Task: estimate the r²SCAN result for TiTaNb2 (P4/mmm).
Answer: interband ε2 (0.5 eV) 96, interband ε2 (0.75 eV) 42, interband ε2 (1 eV) 25, interband ε2 (1.25 eV) 18, interband ε2 (1.5 eV) 14 and interband ε2 (2 eV) 9.7

Task: estimate the r²SCAN result for Sc2Hf5Zr5 (C2/m).
Answer: energy of formation 0.1 eV per atom